Q: What does HSE06 hybrid DFT give for the (110) Zn4PtLa5 surface (P4/mmm, tetragonal) (10.4 Å thin film)?
A: The theoretical band gap is 0.00 eV.